First-principles data

According to ωB97M-V/SMD//B3LYP-D4, Si-Si bond cleavage in Si(NH2)3-SiH3 by OH⁻ in aqueous solution (Si-rich SiN_x cluster model) (3 extra explicit H2O, [etchant] = 1 M, associative pathway) (remark: this method missed its lab check) has an overall free-energy barrier ΔG‡ (25 °C, largest climb from the reactants or any earlier minimum) of 57.8 kJ/mol, a per-bond log10 TST rate (rate in s⁻¹) for 1 M etchant at T = 25 °C of 2.7 and a log10 k_Eyring (second order, per bond, k in L mol⁻¹ s⁻¹, dilute limit, 25 °C) of 2.7.
According to PBEsol ΔSCF on r2SCAN+rVV10 geometries, an N atom (in CH6AlN2; bonded to H, N and Al; accepting an H bond from O) of the adsorbed product of the step O-AlMe2* + N2H4 → O-AlMe(NHNH2)* + CH4 (earlier: AlMe3 monomer binds at O-H and loses Me as CH4) on α-cristobalite SiO2(101) with 4.9 single silanols per nm² (coverage 0.61 per nm²) (remark: not checked against measurements; the product may have lower forms) has a N 1s core-level shift (CLS) from the line of N with bonds to 2 H and to N in gas-phase N2H4 of -0.88 eV.
According to ωB97M-V//ωB97X-D3(BJ), the gas-phase dissociative electron attachment e⁻ + Sb(tBu)Cl2 → Sb(tBu)Cl⁻ + Cl (remark: not checked against measurements) has a 0 K thermochemical threshold energy of 1.99 eV.
At the r2SCAN+rVV10 level, polar orthorhombic (Pca21) ZrO2 with Al on 12.5% of the cation sites and compensating vacancies on 3.12% of the O sites ((001) film at +2% biaxial strain, one quasi-random Zr28Al4O62 cell, single domain, axis 1 the long one and 3 along the polarization as counted from fluorite) (remark: the polar phase is strongly distorted; a more distorted form of the stress-free polar phase is lower) shows a clamped-ion term e33^(0) of 0.41 C/m2, an e33^int of -3.23 C/m2 and a frozen-ion elastic constant C33 of 400 GPa.
According to r2SCAN meta-GGA, interstitial vanadium diffusion in sinoite (disilicon dinitride oxide) (path: the lowest for long-range travel along one line, charge +2) (remark: a rival form or path lies close; the supercell may bias an open shell's anisotropy; not checked against measurements) has an Em(ΔV/V0 = -1.5%, hydrostatic strain) of 0.810 eV, an Em(ΔV/V0 = +1.5%, hydrostatic strain) of 0.606 eV, an Em at -2% biaxial (001) in-plane strain of 0.947 eV, an Em at +2% biaxial (001) in-plane strain of 0.516 eV, a hopping barrier at ε = -1% under uniaxial stress σ ∥ [100] of 0.693 eV and a hopping barrier at ε = +1% under uniaxial stress σ ∥ [100] of 0.715 eV.
According to r2SCAN+rVV10//rev-vdW-DF2, F–H bond cleavage in adsorbed HF on Ir(100), leaving F* and H* (remark: the same calculation in rev-vdW-DF2 missed its lab check) has an activation energy from the adsorbed reactant of 0.40 eV and an ETS relative to the gas-phase reactant of 0.16 eV.
At the rev-vdW-DF2 level, N out-diffusion at the Ni/Si-terminated NiSi(010) surface (b < a < c setting, least strongly bound N of an adlayer of 5.2 nm⁻² (3/cell), others kept on the surface, most stable subsurface site (≤ 2.15 Å deep) → most stable surface site) (remark: not checked against measurements) shows an effective barrier for the overall process, ZPE not included of 0.19 eV, a ZPE correction to the activation energy of -0.04 eV and a frequency prefactor evaluated at 300 °C of 9.3e+12 s⁻¹.
According to rev-vdW-DF2//r2SCAN+rVV10, the reaction Zr* + 4 F* + 4 CH3COOH(g) → Zr(CH3COO)4(g) + 4 HF(g) at the added Zr atom (originally bonded to 6 F) on β-ZrF4(100) + 1 ZrF4 unit (1.54 nm^2 surface supercell) (remark: r2SCAN+rVV10 missed its lab check on which materials etch) has an overall energy of reaction per atom etched of 2.00 eV.
At the harmonic transition-state theory on optB88-vdW//rev-vdW-DF2 level, the reaction SiF* → F* + Si* on Si-terminated tetragonal WSi2(112) precovered with 16.9 Si per nm² (cell cross-section 1.24 nm^2) (remark: the same calculation in rev-vdW-DF2 missed its lab check on clean surfaces' barriers; the surface itself rearranges; the layer rearranges into a lower form than its reference; the layer has a lower arrangement that the search missed; counts from the reactant's rearranged layer) shows a log10 of the forward rate constant in s⁻¹ at 200 °C of -2.6, a log10 of the forward rate constant in s⁻¹ at 300 °C of 0.1 and a log10 of the forward rate constant in s⁻¹ at 400 °C of 2.0.
At the r2SCAN on HSE06 geometries level, the S–S complex (S_O–S_O) in monoclinic hafnium oxide (charge +1, spin 1/2, on the O site with 3 Hf at a mean 2.08 Å and the O site with 3 Hf at a mean 2.08 Å, about C1 symmetry, nucleus: O with 4 Hf at 2.14 to 2.26 Å, 2.97 Å from the atom with the most spin) (remark: this charge is never the stable one) shows an atomic spin population (Voronoi partitioning) of 0.019 electrons.
According to rev-vdW-DF2, an ordered monolayer of the amine C12H27N (R-NH2 → RNH2*, R = dodecyl) on pristine TiC(100) (3.57 molecules/nm², 1 per cell) (remark: this kind of calculation missed its lab check; such changes were mostly too negative) has a work function shift relative to the uncoated surface of -1.99 eV.
At the r2SCAN + T-matrix and Boltzmann transport level, a Ta interstitial defect in 4H-silicon carbide [P63mc, hexagonal] (4H polytype, +3 charge state, free-carrier scattering neglected, directionally averaged) (remark: this method missed its lab check on dopants that give free carriers; the defect's scattering is probably a little low; rough, as it's largely extrapolated to long waves) shows a lattice thermal conductivity κL (300 K, 1e21 defects/cm³) of 29.5 W/mK.
According to HSE06 hybrid DFT, an As dangling bond (backed by three Ga) with added H near the interface of HfO2 on GaAs(110) (1.1 Å into the GaAs from interface 2, the lower (110) face of GaAs against HfO2) (remark: one site in one model; one charge is only metastable; a lower structure may be missing; a nearby site is lower; a lower state of another sort isn't counted; includes a wider rearrangement of the stack; its depth differs with its charge; this method missed its lab check) has an energy of the 0/-2 transition level relative to the valence-band edge of GaAs of 1.46 eV.
At the rev-vdW-DF2 level, the band of the rock of CH3 bonded to Si (the highest in wavenumber of 3 such; 3 modes per cell) at the reacting site after the step SiMe3(NMe2) → SiMe3* + NMe2* on Ru(0001), with a quarter layer of O in hcp hollows (2×2) (1.0 nm² cell) (remark: not checked against measurements; the product may have lower forms) shows an IR intensity per cell with the field normal to the surface of 70 km/mol.
According to PBEsol ΔSCF on r2SCAN+rVV10 geometries, a C atom (in CH3N; bonded to 3 H and N) of the adsorbed product of the step NMe2* → NMe* + CH3* (earlier: NMe2 is adsorbed alone) on bare Rh(111) (coverage 1.01 per nm²) (remark: its lab check passed, but had no case like this; the product may have lower forms) has an EB(C 1s) (EF = 0, calibrated to one experimental line) of 285.17 eV.
According to rev-vdW-DF2//r2SCAN+rVV10, the reaction 1/2 H2(g) → H(surface) on clean Ag(111) surface after uptake of 4.6 H atoms/nm² (0.86 nm^2 surface supercell) (remark: r2SCAN+rVV10 missed its lab check) has a mean ΔE_rxn from zero up to this coverage of 0.17 eV and an average ΔE of reaction over the coverage range from 3.5 per nm² to the present coverage of 0.15 eV.
According to HSE06 hybrid DFT, the Li–Mn complex (Li_Ga–Mn_Ga) in gallium nitride (charge -2, spin 2, about Cs symmetry, nucleus: Li with 4 N at 2.02 to 2.16 Å, part of the defect, 3.07 Å from the atom with the most spin) has an a_iso(⁷Li) of 0.08 MHz, an axial component b of the ⁷Li hyperfine tensor (A∥ = A_iso + 2b) of 1.03 MHz, a quadrupole coupling constant χ(⁷Li) of -0.10 MHz and an atomic spin population (Voronoi partitioning) of -0.002 electrons.
At the LC-ωPBE-D3(BJ)/SMD//B3LYP-D4 level, the splitting of GaF2(H2O)-OGa(OH)2(H2O) (Ga2O3 model cluster) at the Ga–O bond by H2O2 (its O–O bond remaining unbroken) under aqueous conditions (3 additional explicit waters, etchant concentration 1 mol/L, via initial coordination of the entering group to the metal) (remark: this method missed its lab check; the change with temperature is unreliable; the metal has fewer neighbors than in many solids, so may react far more easily than its film; the metal may hold too few waters; ωB97M-V's barriers on metals are below measured ones; forms with a further bridge, which can be much lower, were left out) shows a per-bond log10 TST rate (rate in s⁻¹) for 1 M etchant at T = 80 °C of 5.7.
According to BEEF-vdW on rev-vdW-DF2 geometries, an ordered monolayer of the thiol C12H26S (R-SH → RS* + H*, R = dodecyl, H* on a surface anion) on α-Al2O3 (surface orientation (1-102), no adsorbates) (4.11 molecules/nm², 1 per cell) (remark: this kind of calculation missed its lab check; such changes were mostly too negative) has a coating-induced vacuum level shift without band bending of 0.33 eV.
According to HSE06 hybrid DFT, La on Hf's site in a stack of amorphous HfO2 between TiN(001) electrodes (at interface 1, 2.5 Å away from the last atomic plane of the electrode, bonded to 1×N and 5×O, 8.6×10¹³ cm⁻²) (remark: one site in one model; includes a wider rearrangement of the stack; far spins add noise; a hybrid's energy for a metal is a doubtful reference; not checked against measurements) has an E_form at the electrode EF vs. dhcp La and hcp Hf of -0.37 eV.
According to HSE06 hybrid DFT, N on O's site next to Y on Ge's site in α-quartz GeO2 [P3121] (charge 0, spin 1, about C1 symmetry, nucleus: O with 1 Ge at 1.71 Å and 1 Y at 2.09 Å, 2.82 Å from the atom with the most spin) has a net p-electron spin within the atom's projector augmented-wave sphere of 0.027 electrons.
According to HSE06 hybrid DFT, Hf on a lattice site in carbon [Fd-3m, cubic] (charge +1, spin 1/2, about Cs symmetry, nucleus: C with 4 C at 1.51 to 1.60 Å and 1 Hf at 2.27 Å, 1.53 Å from the atom with the most spin, mean of 2 alike) has an A(¹³C) principal value (smallest in magnitude) of -4.58 MHz, a principal ¹³C hyperfine coupling constant of intermediate magnitude of -9.38 MHz, a largest-magnitude principal value of the ¹³C hyperfine tensor of -10.4 MHz and a core-polarization contribution to the ¹³C isotropic hyperfine coupling constant of 0.21 MHz.
At the r2SCAN meta-GGA level, an O atom (bonded to 2 Ga and 1 Zn; 3.20 Å from the defect) at an O vacancy holding one H (charge +1; as H on metal; the missing O was bonded to 1 In, 1 Ga and 1 Zn; nearest metals Zn at 2.0 Å, Ga at 2.0 Å, In at 2.9 Å, Ga at 3.1 Å and Ga at 3.2 Å) in amorphous 1:2:1 indium-gallium-zinc oxide (remark: such values missed their lab check; a learned potential made the glass) shows a ¹⁷O NMR quadrupolar coupling parameter C_Q of 5.11 MHz and a quadrupolar asymmetry parameter ηQ of 0.10.
According to RPBE//r2SCAN+rVV10, the reaction Zr* + F* + HNMe2(g) → Zr(NMe2)* + HF(g) at a top Zr atom (originally bonded to 6 F; already out on the surface, 6.4 Å from its lattice site) on fluorinated monoclinic ZrO2(-111), with 18.0 F per nm² (in a rebuilt form of the surface, 1.33 nm² cell) (remark: not checked against measurements; includes a rearrangement of the surface; the surface has many rebuilt forms, and lower ones may exist; the surface is metastable, as it has a lower form) has a reaction energy of ligand uptake of 1.72 eV.
According to ωB97X-D3(BJ), the reactant complex of the gas-phase protolysis Rh(EtCp)(cod) + HCOOH → Rh(HCOO)(cod) + EtCpH (singlet; EtCpH: 1-ethylcyclopentadiene, cod: 1,5-cyclooctadiene) has a d(Rh–C) for the bond broken by the reaction of 2.20 angstrom, a Rh–C Mayer BO (bond cleaved in the reaction) of 1.84, a d(H–O) for the bond broken by the reaction of 0.99 angstrom, a H–O Mayer BO (bond cleaved in the reaction) of 0.86, a separation of the rhodium and oxygen atoms between which the reaction forms a bond of 3.49 angstrom and a Mayer bond order of the Rh–O bond formed in the reaction of 0.00.
At the HSE06 on r2SCAN geometries level, an O atom (bonded to 3 Ga; 2.47 Å from the defect) at interstitial H (charge -1; as H on metal; nearest metals Ga at 1.7 Å, Zn at 1.9 Å, Ga at 2.5 Å, Ga at 2.6 Å and Ga at 3.2 Å) in amorphous 1:4:1 indium-gallium-zinc oxide (remark: such values missed their lab check; a learned potential made the glass; usually not the lowest form at this charge) shows a ¹⁷O NMR quadrupolar coupling parameter C_Q of -5.03 MHz.
At the HSE06 hybrid DFT level, the Ge–P complex (Ge_Si–P_Si) in β-silicon nitride [P63/m, hexagonal] (charge 0, spin 1/2, about C1 symmetry, nucleus: Si with 4 N at 1.66 to 1.74 Å, 2.99 Å from the atom with the most spin) (remark: this charge is never the stable one; the isotropic part lacks core polarization) shows a weakest principal silicon-29 hyperfine coupling of -37.9 MHz, an intermediate-magnitude principal value of the ²⁹Si hyperfine tensor of -38.1 MHz and a largest-magnitude principal value of the ²⁹Si hyperfine tensor of -50.0 MHz.
At the harmonic transition-state theory on optB88-vdW//rev-vdW-DF2 level, the reaction Al(CH3)2(Cp)* → Al(CH3)(Cp)* + CH3* on Al-terminated RuAl(100) (remark: the same calculation in rev-vdW-DF2 missed its lab check on barriers; an adsorbate's ring lies on the surface, and has nearly left its metal) shows a log10 of the forward rate constant in s⁻¹ at 200 °C of 4.9, a log10 of the forward rate constant in s⁻¹ at 300 °C of 6.3 and a log10 of the forward rate constant in s⁻¹ at 400 °C of 7.3.
According to r2SCAN ΔSCF on r2SCAN+rVV10 geometries, a Co atom (in C11H10Co2O5; bonded to 4 C and Co, and to 2 W of the surface) of the adsorbed product of the step CCTBA → CO* + C11H10Co2O5* (CCTBA dissociates at its Co-C bond) on bare W(110) (coverage 0.88 per nm²) (remark: its lab check passed, but had no case like this; its calibration, in a metal, may not carry over; the product may have lower forms; less sure for a transition metal in a compound) has an EB(Co 2p3/2) (EF = 0, calibrated to one experimental line) of 778.88 eV.
At the r2SCAN+rVV10 level, a 6-atom Re cluster on bare C54-TiSi2(001) (remark: the thin slab distorts; the surface is metastable, as it has a lower form; this method missed its lab check; reactions weren't searched for, so a lower one may exist) shows an energy of a surface-bond-breaking form relative to the ground-state intact form of -3.77 eV.
According to ωB97M-V/SMD//B3LYP-D4, the intermediate in the aqueous oxidation of the Si-Si bond of Si(OH)3-Si(OH)3 (a cluster model of silicon) by peracetic acid (3 further explicit waters, etchant at 1 mol/L, multistep oxidation; at this point: adduct) has a Wiberg bond order (WBO) of the silicon–silicon bond to the leaving group of 0.75, an IAO charge on the central Si atom of 1.43 e and a q_IAO(leaving Si) of 1.45 e.
At the PBE0-D3(BJ) on r2SCAN+rVV10 geometries level, the reaction Si-O + HF → Si-F + H-O of one molecule with one Si-O bond in amorphous CaMgSi2O6 (at one 1.6 Å bond picked for a low transition state, with the attacked Si bonded to 4 O, and the leaving O to 1 Si and 2 Ca at angles of 94° and 134° to the bond) (remark: not checked against measurements; a learned potential made the glass; other bonds change too; the search is unsure in glasses with a metal) shows an energy of the pre-reaction complex relative to the gas-phase molecule and the bare glass of -0.85 eV.